First-principles data

formula	space group	system	functional	remark	result
4H-SiC	P63mc	S on C's site next to vanadium (V, which isn't a vacancy) on Si's site, 4H polytype, charge +1, spin 1, on the quasi-cubic site of C and the quasi-cubic site of Si, about C3v symmetry, nucleus: V with 4 C at 1.98 to 2.48 Å and 1 S at 2.31 Å, part of the defect and with the most spin	r2SCAN on HSE06 geometries	-	spin density integrated over the atom's Voronoi cell 1.706 electrons
monoclinic HfO$_{2}$	-	calcium at the hafnium position adjacent to niobium at the hafnium position (Ca$_{Hf}$–Nb$_{Hf}$), charge 0, spin 1/2, about C1 symmetry, nucleus: Nb with 7 O at 1.86 to 2.32 Å, part of the defect, 3.73 Å from the atom with the most spin	HSE06	this charge is never the stable one	spin density integrated over the atom's Voronoi cell -0.001 electrons; atomic d spin population ρ$_{d}$ (PAW sphere) -0.001 electrons
ZrHfO$_{4}$	No. 7	silicon at the hafnium position adjacent to tungsten at the hafnium position (Si$_{Hf}$–W$_{Hf}$), polar orthorhombic phase, Hf and Zr in alternate (001) planes, charge +1, spin 1/2, about C1 symmetry, nucleus: Si with 4 O at 1.64 to 1.69 Å, part of the defect, 4.15 Å from the atom with the most spin	HSE06	-	spin density integrated over the atom's Voronoi cell 0.000 electrons
diamond cubic Si	-	substitutional gold adjacent to substitutional tellurium (Au$_{Si}$–Te$_{Si}$), charge +1, spin 1, about C3v symmetry, nucleus: Si with 4 Si at 2.34 to 2.36 Å, 3.86 Å from the atom with the most spin, mean of 6 alike	r2SCAN on HSE06 geometries	the ground state is unsure	spin density integrated over the atom's Voronoi cell 0.039 electrons